First-principles data

We ran RPBE-D3//r2SCAN+rVV10 on EtSH adsorbed on diamond(111), with one H on each top C atom (not dissociated, surface concentration 1.14E14 cm-2) (remark: not checked against measurements) and found that its adsorption energy (negative if bound) is -0.31 eV.

When the intermediate in the aqueous cleavage of the Sn-O bond of Sn(CH3)(OH)2-OSn(OH)2CH3 (a cluster model of a tin-oxo resist) by NH3 (3 further explicit waters, etchant at 1 mol/L, a path on which the metal first binds the new group; at this point: with the bond whole and a new group other than water on the metal) is calculated with ωB97M-V/SMD//B3LYP-D4, the Wiberg bond order between the central Sn and the leaving O is 0.41, the intrinsic atomic orbital (IAO) charge on the Sn center is 1.83 e, the charge of the departing O atom in the intrinsic atomic orbital basis is -0.88 e and the Wiberg bond order (WBO) of the new tin–nitrogen bond is 0.37.

We ran DD-RSH-CAM on lead incorporated on the gallium sublattice (PbGa) in ordered Ga0.5Al0.5Sb (space group P-4m2, tetragonal) (alloy with ordered site occupancies) (remark: a charge may not be stable; this method missed its lab check) and found that its lowest thermodynamically stable charge state is -1 e.

We ran DD-PBE0 on HSE06 geometries on the magnesium–nitrogen complex (MgAl–NO) in sapphire (Al2O3) (charge +3, spin 1/2, about C1 symmetry, nucleus: O with 1 N at 1.34 Å and 2 Al at 1.90 to 2.10 Å, 1.34 Å from the atom with the most spin) and found that its a_iso(¹⁷O) is -19.0 MHz, its ¹⁷O anisotropic hfi parameter (A∥ − a)/2 is -30.1 MHz, its ¹⁷O quadrupole coupling constant is -12.7 MHz and its Voronoi atomic spin population ρ is 0.155 electrons.

When an O vacancy in amorphous In-Ga-Zn oxide (In:Ga:Zn = 1:3:6) is calculated with DD-PBE0 (remark: a learned potential made the glass; not checked against measurements), the σ over sites of the lowest single-hop barrier for vacancy migration, charge +2 is 0.27 eV.

When oxygen vacancy near the Al2SiO5/GaN(0001) interface (3.3 Å into the amorphous Al2SiO5 from interface 1, the Ga face, (0001), of GaN against Al2SiO5, at a site bonded to 2 Al + 1 Si, Fermi level at the VBM of GaN, against O2 molecules) is calculated with HISS (remark: one site in one model; includes a wider rearrangement of the stack; not converged with the cell's size; a lower structure may be missing; not checked against measurements), the formation energy, charge state +2 is -0.45 eV.

When an O atom (bonded to 2 In and 1 Ga; to 1 In and 2 Ga without the defect; 2.55 Å from the defect) at an O vacancy holding one H (charge +1; as H on metal; the missing O was bonded to 3 In and 1 Ga; nearest metals In at 2.5 Å, In at 2.5 Å, In at 2.7 Å, Ga at 2.7 Å and In at 3.0 Å) in amorphous In-Ga oxide (In:Ga = 1:1) is calculated with LAK on r2SCAN geometries (remark: such values missed their lab check; a learned potential made the glass; includes a lasting rearrangement of the glass), the NQCC C_Q for ¹⁷O is 3.46 MHz.

When missing O atom with H added, near the boundary of amorphous HfO2 on amorphous Al2O3 (5.0 angstroms inside the Al2O3 (amorphous) from interface 1) is calculated with HISS (remark: one site in one model; a metastable level in HSE06; the glass itself may hold the carrier; the passivant doesn't stay bonded at the defect; the same calculation in HSE06 missed its lab check), the Fermi level above the amorphous HfO2 VBM at which charge states +2 and +1 have equal formation energy is 0.86 eV.

We ran RPBE on r2SCAN geometries on one impact of a neutral 35 eV Ar atom on bare p(2×2)-reconstructed Si0.5Ge0.5(100) surface with buckled dimers (perpendicular impact 0.1 Å from the middle of the biggest gap between the top atoms, trajectory 0.51 Å from Ge 2.9 Å under the top and 1.52 Å from Ge 4.3 Å under the top, substrate T = 0 K) (remark: not checked against measurements; not converged with the k-mesh; one trajectory, not a mean) and found that its residual energy change ΔE (relaxed slab and departed species at rest minus unperturbed slab and free projectile) is 3.51 eV.

When an In atom (bonded to 6 O; 2.54 Å from the defect) at interstitial H (charge -1; as a hydroxyl; nearest metals Zn at 2.4 Å, In at 2.4 Å, Zn at 2.4 Å, In at 2.5 Å and Zn at 2.9 Å) in amorphous oxide with a metal composition of In:Ga:Zn = 5:1:6 is calculated with r2SCAN meta-GGA (remark: such values missed their lab check, which had only other elements; a learned potential made the glass; the structure isn't a minimum in HSE06; it may ionize in a larger cell; metals trap two of the electrons, and in HSE06 such forms are almost never as stable as charge +1), the ¹¹⁵In nuclear quadrupole coupling constant (C_Q) is 192 MHz and the asymmetry ηQ of the quadrupole coupling tensor is 0.60.

When a Zn atom (with a share of the trapped electrons; neighbours O at 1.94 and 2.05 Å; H at 1.69 Å; nearest metal Ga at 2.46 Å; 1.45 Å from the defect) at an O vacancy with one H 2.2 Å away (charge -1; as H on metal; the missing O was bonded to 1 In, 1 Ga and 2 Zn; the metals nearest to the vacant site are Zn at 1.4 Å, Ga at 1.5 Å, Zn at 2.0 Å, In at 2.4 Å and Zn at 3.4 Å) in amorphous In-Ga-Zn oxide (In:Ga:Zn = 4:2:3) is calculated with r2SCAN ΔSCF (remark: not checked against measurements; a learned potential made the glass; it may ionize in a larger cell; metals trap two of the electrons, and in HSE06 such forms are almost never as stable as charge +1; without the cell's charged background, about 0.2 eV higher per unit of positive charge), the ΔEB(Zn 2p) with respect to the pristine-film Zn average is 0.14 eV.

We ran r2SCAN molecular dynamics on one impact of a neutral 25 eV Kr atom on bare Mo(110) (incident along the normal, on a line that passes 0.87 Å from Mo at the top and 0.84 Å from Mo 2.1 Å below the top, slab at 0 K) (remark: one trajectory, not a mean) and found that its kinetic energy of the remaining atoms at the end of the simulation (393 fs) is 4.80 eV, its final ΔE_pot (t = 393 fs) is 6.53 eV and its cumulative energy removed by heat-bath damping at the end of the run (t = 393 fs) is 10.72 eV.

We ran r2SCAN meta-GGA on an O atom (bonded to 1 Ga and 3 Zn; 3.68 Å from the defect) at an O vacancy with one H 2.2 Å away (charge -1; as H on metal; the missing O was bonded to 1 Ga and 3 Zn; the metals nearest to the vacant site are Ga at 1.5 Å, Zn at 1.7 Å, Zn at 1.8 Å, Zn at 2.0 Å and Ga at 3.3 Å) in amorphous gallium zinc oxide with an atomic Ga:Zn ratio of 1:1 (remark: such values missed their lab check; a learned potential made the glass; metals trap two of the electrons) and found that its NQCC C_Q for ¹⁷O is 1.70 MHz and its asymmetry ηQ of the quadrupole coupling tensor is 0.84.

We ran PBEsol ΔSCF on r2SCAN+rVV10 geometries on a C atom (in C6H16N2Ti; bonded to 2 H, N and C; one of 2 alike) of the adsorbed product of the step O-H* + O-Ti(NEtMe)3* → (O)2Ti(NEtMe)2* + HNEtMe (earlier: Ti(NEtMe)4 binds at O-H and loses NEtMe as HNEtMe) on anatase TiO2(001) hydroxylated to 4.7 terminal OH groups/nm² (areal coverage of 0.78 per square nanometer) (remark: not checked against measurements; the real surface's full reconstruction is left out; the product may have lower forms) and found that its core-level C 1s binding-energy shift (relative to C bonded to 2 H, N and C in gaseous Ti(NEtMe)4) is 0.21 eV.

We ran r2SCAN meta-GGA on H replacing O in amorphous HfO2 between ruthenium (0001) electrodes (interface 1, a-HfO2 side, 9.0 Å from the electrode's surface plane, site bonded to 3 Hf, 10.5×10¹³ /cm²) (remark: one site in one model; includes another atom's leaving its site; another charge is nearly as low) and found that its q at EF of the electrode is 3 e, its Bader charge transfer from defect to electrode, in electrons gained by the electrode is 1.15, its QTAIM atomic charge of H is 0.61 e and its distance from the H atom to its nearest bonded neighbour, O is 0.990 Å.

When technetium incorporated on the zirconium sublattice (TcZr) in monoclinic ZrO2 (space group P21/c, monoclinic) (net magnetization 1 μB (q = -4), 0 μB (q = -5)) is calculated with DD-r2SCAN (remark: one charge is never the lowest (negative U); the host also self-traps holes; such values missed their lab check), the vertical emission energy for recombination of a valence band hole with the defect in charge state -5 is 4.47 eV.

When an O atom (neighbours Zn at 2.04 Å (which has 5 O), Zn at 2.04 Å (5 O), In at 2.11 Å (5 O), In at 2.13 Å (6 O)) in amorphous In-Ga-Zn oxide (In:Ga:Zn = 2:1:2) (defect-free, quenched sample 5, 1 eV broadening, energy scale calibrated to ZnO's measured peak) is calculated with r2SCAN with half a core hole (remark: not checked against measurements; a learned potential made the glass), the cross section at the 1st of 4 maxima in the O K-edge NEXAFS spectrum is 0.81 Mb, the X-ray absorption cross-section σ at the 2nd of 4 O K-edge peaks is 1.20 Mb, the σ_peak (O K-edge XAS, peak 3 of 4) is 0.80 Mb and the O K-edge absorption cross section at the 4th of 4 peaks is 0.54 Mb.

When V_N + F near the Si2N2O/Si(001) interface (distance from interface 1 into the Si: 0.2 Å) is calculated with HSE06 hybrid DFT (remark: one site in one model; a metastable level; this method missed its lab check), the defect level (+2/+1) above EV of silicon is 0.10 eV and the defect level (+1/0) above EV of silicon is 0.00 eV.

We ran rev-vdW-DF2 with HSE06 band edges on Pb on Cd's site in wurtzite CdSe (space group P63mc) (with the pure elements as reservoirs) (remark: not checked against measurements) and found that its formation energy (EF = Eg/2) is 0.94 eV and its favoured charge state with the Fermi energy at the middle of the band gap is 0.00 e.

When monoclinic (P21/c) HfO2 with Mg on 3.12% of the cation sites, compensating vacancies on 1.56% of the O sites and uncompensated vacancies on 1.56% of the O sites (stress-free, one quasi-random Hf31MgO62 cell) is calculated with HSE06 on r2SCAN+rVV10 geometries (remark: not checked against measurements), the highest occupied level relative to that of the polar Pca2_1 phase, aligned at the anions is -0.20 eV and the E_CBM − E_CBM(polar Pca21 phase), aligned at the anions is -0.04 eV.

When the arsenic–lithium complex (AsN–LiGa) in α-GaN (charge -1, spin 1/2, about C3v symmetry, nucleus: N with 3 Ga at 1.89 to 1.90 Å and 1 Li at 1.96 Å, 3.05 Å from the atom with the most spin, mean of 3 alike) is calculated with DD-PBE0 on HSE06 geometries, the ¹⁴N isotropic hyperfine coupling constant is 13.4 MHz, the ¹⁴N anisotropic hyperfine constant b (A∥ = a + 2b) is 4.58 MHz, the quadrupolar coupling constant CQ for nitrogen-14 is -1.81 MHz and the Voronoi atomic spin population ρ is 0.090 electrons.

We ran r2SCAN meta-GGA on the bismuth–nitrogen complex (Bi_Si–N_i) in diamond cubic Si (space group Fd-3m, cubic) (net magnetization 1 μB (q = +1), 0 μB (q = 0)) (remark: other motions may carry the capture; such barriers missed their lab check, and real ones can be far lower) and found that its Marcus barrier for electron capture in charge state +1 is 0.11 eV.

We ran r2SCAN on r2SCAN+rVV10 geometries on an unsupported (100) nanosheet comprising 6 cationic layers of orthorhombic Pca21-Hf0.5Zr0.5O2 (polar axis c, Hf and Zr in alternate planes, 1×2 cell, bare, doped with 1 Ce for Hf per 51 Å² cell, dopants in the outermost cation layer at the face with the lower vacuum level before doping) (remark: not checked against measurements; the doped film is only metastable; includes a lasting rearrangement of the host) and found that its ΔE_sol per Ce, C1 CeO2 → m-HfO2 is -0.261 eV per Ce and its Δ(ΔE_vac) on doping (higher minus lower vacuum-level face of the undoped film) is 0.36 eV.

We ran r2SCAN meta-GGA on H at the Σ5 (210)[001] symmetric tilt grain boundary in fcc Ag (most stable interstitial site, one solute atom per 0.75 nm²) (remark: this method missed its lab check) and found that its energy change on moving the solute from an interstitial site in bulk Ag to the segregation site is -0.14 eV.